Simulation summary

- Si(111):H with one H on every atop site, band of the bend of SiH bonded to three Si (10 modes per cell) at the reacting site before the step Si-H* + SiMe3(NMe2) → Si-SiMe3* + HNMe2, 1.2 nm² cell: GGA-PBEsol (remark: not checked against measurements) per-cell infrared absorption intensity for light polarized normal to the surface 0.0 km/mol
- the gas-phase reaction Li(NH2) → Li + NH2: ωB97M-V//PBE0-D3(BJ) (remark: not checked against measurements) reaction enthalpy for bond cleavage at 298 K 309.4 kJ mol⁻¹, free energy change ΔG for the reaction at 298 K, 1 bar 277 kJ mol⁻¹, free energy change ΔG for the reaction at 500 K, 1 bar 255 kJ mol⁻¹, free energy change ΔG for the reaction at 700 K, 1 bar 233 kJ mol⁻¹
- bare Rh(111) slab, C atom (in CH3; bonded to 3 H, and to 2 Rh of the surface) of reacted SiMe3Cl (split into C2H6Si (on Rh), CH3 (on Rh) and Cl (on Rh)), coverage 1.01 per nm²: r2SCAN+rVV10 (remark: other products may be lower) minimum C–H bond length 1.09 Å, length of the longest carbon–hydrogen bond 1.16 Å, minimum adsorbate–substrate bond length d(C–Rh) 2.12 Å, maximum bond length r_max(C–Rh_surf) 2.31 Å, height above the topmost non-hydrogen atom of the adsorbate-free surface 1.9 Å
- β-Si3N4 (P63/m), P on Si's site next to a vacancy of N, charge 0, on the N site with 3 Si at 1.73 to 1.74 Å: r²SCAN (remark: such values missed their lab check) initial-state N 1s core-level shift (CLS, binding-energy scale) from the perfect lattice for one atom in the shell 2.2 Å from the defect center, ranked 3rd of the shell's 3 site classes by decreasing value 0.37 eV, nitrogen 1s initial-state chemical shift in binding energy, referenced to the perfect lattice, for the atom with the 2nd highest value among 3 distinct kinds lying 2.2 Å from the centre of the defect 0.47 eV, N 1s binding energy shift from the defect-free crystal in the initial-state approximation, for one atom 2.2 Å from the defect centre (highest value of 3 site types at this distance) 0.57 eV, N 1s XPS binding energy shift from the pristine host (initial-state approximation, one atom 2.7 Å away from the defect center) 0.30 eV, initial-state chemical shift of the N 1s binding energy with respect to the defect-free host, averaged over 2 atoms located 2.9 Å from the center of the defect 0.20 eV, N 1s XPS binding energy shift from the pristine host (initial-state approximation, one atom 3.2 Å away from the defect center) 0.05 eV
- Ta2N (P-3m1), r2SCAN structure: r2SCAN with spin–orbit coupling specific Sharvin conductance, (0001) plane 0.856 ×10¹⁵ S/m², specific Sharvin conductance, (10-10) plane 0.651 ×10¹⁵ S/m², specific Sharvin conductance, (11-20) plane 0.654 ×10¹⁵ S/m², specific Sharvin conductance, (10-11) plane 0.699 ×10¹⁵ S/m²
- (10-14) MgCl2, reaction Mg* + Cl* + Hhfac(g) → Mg(hfac)* + HCl(g) at a top Mg atom (originally bonded to 5 Cl), 1.56 nm² cell: HSE06-D3(BJ)//r2SCAN+rVV10 (remark: not checked against measurements) ΔE_uptake of the ligand 0.16 eV
- HfF4 adsorbed on the α-cristobalite SiO2 (101) surface (4.9 single silanols nm⁻²), coverage 0.61 per nm², intact: HSE06-D3//r2SCAN+rVV10 (remark: the same calculation in r2SCAN+rVV10 missed its lab check) adsorption energy, negative when adsorption is favourable -1.60 eV
- a-InGaZnO4 obtained at a quenching rate of 3 K ps⁻¹, Zn atom (neighbours O at 1.93, 1.98, 2.05 and 2.20 Å; nearest metal Ga at 2.78 Å; 1.87 Å from the defect) at an O vacancy (charge +1; the missing O was bonded to 1 In, 1 Ga and 2 Zn; nearest metals Zn at 1.9 Å, Ga at 2.0 Å, In at 2.5 Å, Zn at 2.9 Å and Ga at 3.7 Å): HSE06 on r2SCAN geometries (remark: not checked against measurements; a learned potential made the glass; the isotropic part lacks core polarization; this form is never the stable one in HSE06) A_iso(⁶⁷Zn) 40.8 MHz, principal ⁶⁷Zn hyperfine coupling constant of smallest magnitude 33.3 MHz, intermediate-magnitude ⁶⁷Zn A-tensor principal component 38.3 MHz, largest-magnitude principal component of the zinc-67 hyperfine interaction 50.7 MHz
- Ru(0001) with its terrace covered by 4.0 O per nm², etch step *RuO + *O → RuO2(g) (the Ru is an adatom, and takes O from the terrace), 1.01 nm² cell: r2SCAN+rVV10 (remark: a structure isn't fully relaxed; its electronic state is in doubt; the open-shell product is less sure) zero-point correction to the reaction energy to the separated products -0.05 eV
- monoclinic (P21/c) Hf0.5Zr0.5O2 with Y on 6.25% of the cation sites and compensating vacancies on 1.56% of the O sites, clamped to the polar phase's (001) plane at -3% biaxial strain, in its own lowest orientation, one quasi-random Hf15Zr15Y2O63 cell: GGA-PBEsol (remark: not checked against measurements) relative energy (polar Pca2_1 film = 0) -27.2 meV per formula unit
- monoclinic HfO2, Be-for-Hf substitution, charge -2, Be relaxed off the site, like an interstitial beside a vacancy: GGA-PBEsol beryllium–oxygen separation for the 4th closest O in the combined coordination environment of Be and its unrelaxed site 2.90 Å, longitudinal spring constant between beryllium and its 4th nearest oxygen atom among the neighbors of its relaxed and initial positions -1.1 eV/Å², beryllium–oxygen separation for the 5th closest O in the combined coordination environment of Be and its unrelaxed site 3.01 Å, longitudinal spring constant between beryllium and its 5th nearest oxygen atom among the neighbors of its relaxed and initial positions -1.2 eV/Å², beryllium–oxygen separation for the 6th closest O in the combined coordination environment of Be and its unrelaxed site 3.02 Å, longitudinal spring constant between beryllium and its 6th nearest oxygen atom among the neighbors of its relaxed and initial positions -1.0 eV/Å²
- reaction of adsorbed MoCl5 with adsorbed B to give adsorbed MoCl4 and adsorbed BCl on Mo(110) pre-covered with 23.2 B atoms per nm², 1.12 nm² cell: harmonic transition-state theory on rev-vdW-DF2 (remark: this method missed its lab check on clean surfaces' barriers; the barrier may be too low, as DFT didn't follow the whole path; DFT didn't follow the whole path) log₁₀(k1/s⁻¹), forward step, per site with θ = 1 for each adsorbed reactant, T = 200 °C 8.4, log₁₀(k1/s⁻¹), forward step, per site with θ = 1 for each adsorbed reactant, T = 300 °C 9.1, log₁₀(k1/s⁻¹), forward step, per site with θ = 1 for each adsorbed reactant, T = 400 °C 9.6